DFT results

YRh2Hg (P4/mmm) by r2SCAN+rVV10 → crystal density 11.76 g cm⁻³, energy of cohesion 4.77 eV per atom, DOS at the Fermi level 0.498 per eV per atom
CaMg3Hg2Bi4 (P2/m) by r2SCAN+rVV10 → crystal density 7.76 g cm⁻³, decomposition energy ΔEd (compound minus competing phases) 116 meV per atom, energy of cohesion 2.22 eV per atom, DOS at the Fermi level 0.07 per eV per atom
NiPdAu (Cmcm) by DFT-r2SCAN → crystal density 13.82 g cm⁻³, energy of cohesion 4.07 eV per atom, DOS at the Fermi level 0.719 per eV per atom
AlInO4Sn (C2/m, #12) by r2SCAN+rVV10 → crystal density 5.54 g cm⁻³, decomposition energy ΔEd (compound minus competing phases) 72 meV per atom, energy of cohesion 5.27 eV per atom
TaVRu2 (Fm-3m) by DFT-r2SCAN → crystal density 12.16 g cm⁻³, decomposition energy ΔEd (compound minus competing phases) 45 meV per atom, energy of cohesion 6.65 eV per atom, DOS at the Fermi level 0.22 per eV per atom
CoCuInO4 (P-1, #2) by r2SCAN+U → crystal density 6.40 g cm⁻³, decomposition energy ΔEd (compound minus competing phases) 56 meV per atom
Ga4O3 (P21/c) by r2SCAN+rVV10 → crystal density 5.14 g cm⁻³, decomposition energy ΔEd (compound minus competing phases) 27 meV per atom, energy of cohesion 4.47 eV per atom, DOS at the Fermi level 0.03 per eV per atom
NiTe (R3m, #160) by r2SCAN+rVV10 → crystal density 8.21 g cm⁻³, energy of cohesion 3.92 eV per atom, DOS at the Fermi level 0.519 per eV per atom; vs experiment: NiTe (NiAs type, P63/mmc): density = 8.08 g/cm³ (powder, pycnometry); NiTe (P63/mmc): cohesive energy = 660 kJ/mol (heats of formation)
Cu2Hf2O5 (P-1, #2) by DFT-r2SCAN → crystal density 7.80 g cm⁻³, decomposition energy ΔEd (compound minus competing phases) 56 meV per atom, energy of cohesion 6.51 eV per atom
Ba2GeO3 (P21/c) by r2SCAN+rVV10 → crystal density 5.80 g cm⁻³, decomposition energy ΔEd (compound minus competing phases) 1 meV per atom, energy of cohesion 5.44 eV per atom
O3Ta2 (P4/m, #83) by r2SCAN+rVV10 → crystal density 11.38 g cm⁻³, decomposition energy ΔEd (compound minus competing phases) 91 meV per atom, energy of cohesion 7.62 eV per atom, DOS at the Fermi level 0.20 per eV per atom
ordered K0.5Na0.5WO3 (P4/mmm, #123) by DFT-r2SCAN → crystal density 7.36 g cm⁻³, decomposition energy ΔEd (compound minus competing phases) 2 meV per atom, energy of cohesion 5.80 eV per atom, DOS at the Fermi level 0.20 per eV per atom
MgZn3O4 (Pm-3m) by DFT-r2SCAN → crystal density 6.14 g cm⁻³, decomposition energy ΔEd (compound minus competing phases) 74 meV per atom, energy of cohesion 4.08 eV per atom
(AsF3)(BF3) (P21/c) by r2SCAN+rVV10 → crystal density 3.02 g cm⁻³, decomposition energy ΔEd (compound minus competing phases) -2 meV per atom, energy of cohesion 4.49 eV per atom
BMn3 (Pnma, #62) by DFT-r2SCAN → crystal density 6.75 g cm⁻³, decomposition energy ΔEd (compound minus competing phases) 18 meV per atom, energy of cohesion 4.19 eV per atom, DOS at the Fermi level 0.27 per eV per atom
BaF6SrTi (P3m1, #156) by r2SCAN+U → crystal density 4.54 g cm⁻³, decomposition energy ΔEd (compound minus competing phases) 80 meV per atom
LaN6NbTa2 (Cm, #8) by DFT-r2SCAN → crystal density 8.47 g cm⁻³, decomposition energy ΔEd (compound minus competing phases) 1 meV per atom, energy of cohesion 6.85 eV per atom
Cr2O6V (P42/mnm, #136) by r2SCAN+U → crystal density 4.81 g cm⁻³, DOS at the Fermi level 0.16 per eV per atom
B2Co2Ni (Pnnm, #58) by DFT-r2SCAN → crystal density 7.89 g cm⁻³, decomposition energy ΔEd (compound minus competing phases) 26 meV per atom, energy of cohesion 5.53 eV per atom, DOS at the Fermi level 0.30 per eV per atom
HfMnZn2 (P21, #4) by DFT-r2SCAN → crystal density 9.55 g cm⁻³, decomposition energy ΔEd (compound minus competing phases) 36 meV per atom, energy of cohesion 3.32 eV per atom, DOS at the Fermi level 0.60 per eV per atom
CrO4Ti (Pna21, #33) by r2SCAN+U → crystal density 4.60 g cm⁻³, decomposition energy ΔEd (compound minus competing phases) 58 meV per atom
Hf2O5Sr (P21, #4) by DFT-r2SCAN → crystal density 7.91 g cm⁻³, decomposition energy ΔEd (compound minus competing phases) 40 meV per atom, energy of cohesion 7.26 eV per atom
Cu2NiS5W (C2, #5) by r2SCAN+rVV10 → crystal density 4.81 g cm⁻³, decomposition energy ΔEd (compound minus competing phases) 153 meV per atom, energy of cohesion 4.51 eV per atom
Ni2VW (P21/m, #11) by DFT-r2SCAN → crystal density 11.77 g cm⁻³, decomposition energy ΔEd (compound minus competing phases) 52 meV per atom